Simulation summary

1. Rb2NiPu3O12 (P-1, triclinic): r2SCAN+U other spins edge below the valence band top 0.36 eV, other spins edge above the conduction band bottom 0.35 eV
2. Ca2NiF6 (P42/mnm): r2SCAN+U other spins edge below the valence band top 0.25 eV, other spins edge above the conduction band bottom 0.63 eV
3. Tutton's salt Tl2Fe(SO4)2·6H2O: r2SCAN+U other spins edge below the valence band top 1.41 eV, other spins edge above the conduction band bottom 0.02 eV
4. K3Ca2VF9 (P-3m1): r2SCAN+U other spins edge below the valence band top 5.28 eV, other spins edge above the conduction band bottom 0.10 eV